Computed values

Compound  Space group  System  expt.  Theory  Remark  Result
hafnium tin sulfide HfSn2S6  No. 148  2D sheet, 2-layer stack  -  PBE+D3(BJ)  -  cleavage energy 0.34 J/m^2
cubic zirconium nitride  -  (001) surface, 6.9 Å thick  -  SevenNet-0 (machine-learned potential)  -  surface energy γ 1.34 J/m^2
ordered Ba0.5Sr0.5Hf0.5Zr0.5O3  No. 47  -  -  DFT (PBE)  -  average distance from Sr to its 12 nearest neighbors 2.949 Å
Y5Ru2 intermetallic  No. 15  (001) surface, 7.1 Å thick  -  DFT (PBE)  -  calculated electronic band gap 0.00 eV
silver gallium oxide  No. 156  (11-20) surface, 4.8 Å thick  -  WC  doubtful: the cells may differ in a second way, such as a distortion that only some of them made, so their differences needn't come from the stated change  electron affinity χ 5.11 eV
NaGa4 intermetallic  No. 139  W_Na defect, substituted fraction x = 1/5  -  PET-MAD-S 1.6 (machine-learned potential)  -  energy of substitution 3.95 eV
Sr2H3I  P-3m1  (11-20) surface, 8.5 Å film  -  DFT (PBE)  -  surface energy γ 0.38 J/m^2
antifluorite lithium oxide  -  Zn_Li defect, substituted fraction x = 1/16  -  PET-OMat-S (machine-learned potential)  -  energy of substitution 3.63 eV
ZrGeTe4  Cmc21  Sb substituting for Te (site 1 of 4), 1 in 24  -  r²SCAN+D3(BJ)-ATM  -  energy of substitution 0.96 eV
cobalt nickel silicide CoNiSi4  No. 123  -  -  PET-OMat-S (machine-learned potential)  -  mean atomic volume 12.9 Å³ per atom
IGZO  No. 160  Ga_Zn^{×} defect, cell size N_atoms = 28  -  DFT (LDA)  -  average outward breathing displacement of the defect's nearest neighbours -0.088 Å; largest atomic shift in the host crystal 0.093 Å
LaYGeO5  No. 7  -  -  optB88-vdW  -  calculated largest gap near EF 3.826 eV; calculated HOMO-LUMO gap 3.826 eV
ordered In0.5Ga0.5Se  No. 186  2D sheet, 2-layer stack  -  PET-MAD-S 1.6+D3(BJ) (machine-learned potential)  -  cleavage energy 0.30 J/m^2
In2Al5  R-3m  (11-20) surface, 4.6 Å film  -  DFT (PBE)  -  work function Φ 4.13 eV
ordered Cd0.5Zn0.5S  No. 156  -  -  DFT (PBEsol)  -  a 3.937 Å; unit cell dimension c 19.59 Å
Ca3Cu2O4Cl2  No. 139  F_i^{×} defect, 44-atom supercell, referenced to the pure elements  -  DFT (LDA)  doubtful: it includes the strain energy of another functional's geometry  energy of formation -1.96 eV
ordered Sn0.5Ge0.5S2  No. 82  Sb_Ge defect, substituted fraction x = 1/5  -  DFT (PBEsol)  -  a 5.722 Å; unit cell dimension c 9.568 Å; average nearest-neighbor distance at the 4-coordinate dopant site 2.502 Å; change in average atomic volume 2.678 %
diamond-cubic Ge  Fd-3m  (001) surface, 7.1 Å film, hydrogen-capped  -  DFT (LDA)  -  calculated electronic band gap 1.69 eV
Cd4Hg2S3Se3  P1  neutral Se vacancy (next to 3 Cd and 1 Hg), 24-atom cell  -  DFT (r2SCAN)  -  average outward breathing displacement of the defect's nearest neighbours -0.214 Å; largest atomic shift in the host crystal 1.925 Å
Hf2SSe2Te  P3m1  neutral Se-on-Te antisite, 24-atom cell  -  r²SCAN+D3(BJ)  -  average outward breathing displacement of the defect's nearest neighbours -0.039 Å; largest atomic shift in the host crystal 0.039 Å
Ga2TeSe  -  sheet  -  DFT (PBEsol)  doubtful  electron affinity χ 3.66 eV
brucite MgH2O2  P-3m1  sheet, 1 layer  -  PBE0@PBE  -  calculated electronic band gap 5.64 eV
KPt2Se3  R-3m  -  -  PET-MAD-S 1.6 (machine-learned potential)  -  enthalpy of formation -0.76 eV/atom
lanthanum copper oxysulfide  No. 129  Se_S defect, substituted fraction x = 1/8  -  DFT (PBEsol)  -  a 3.948 Å; unit cell dimension c 8.408 Å; average nearest-neighbor distance at the 4-coordinate dopant site 2.503 Å; change in average atomic volume 0.959 %
MoSiO4  No. 65  (100) surface, 9.5 Å thick  -  DFT (PBEsol)  -  average distance from each atom to its closest neighbor 1.819 Å; vertical distance between the film's topmost and bottommost nuclei 8.855 Å; shortest interatomic distance 1.670 Å
Si3CGe2  P3m1  neutral F interstitial, 24-atom cell, from the pure elements  -  PET-MAD-S 1.6 (machine-learned potential)  -  energy of formation -3.33 eV
tantalum vanadium carbide Ta2VC3  No. 139  (110) surface, 6.6 Å thick  -  PET-MAD-S 1.6 (machine-learned potential)  -  surface energy γ 1.61 J/m^2
zirconium niobium boride ZrNbB4  No. 71  -  -  DFT (r2SCAN)  -  calculated electronic band gap 0.00 eV
wurtzite InN  P63mc  (11-20) surface, 7.1 Å film  InN (P63mc): electron affinity = 5.8 eV (approximate)  DFT (PBE)  -  electron affinity χ 4.89 eV
ordered Ta0.75Nb0.25S1.75Se0.25  No. 156  Sb_Se defect, substituted fraction x = 1/4  -  PBE+D3(BJ)  -  energy of substitution 1.43 eV
Mg2ZnO3  P-3m1  Sb substituting for Zn, 1 in 6  -  DFT (r2SCAN)  -  a 3.453 Å; unit cell dimension c 13.66 Å; average nearest-neighbor distance at the 5-coordinate dopant site 2.299 Å; change in average atomic volume 5.956 %
Si3C  No. 160  (11-20) surface, 16.5 Å thick  -  DFT (LDA)  -  DOS within ~0.2 eV of EF 0.224 states/eV per atom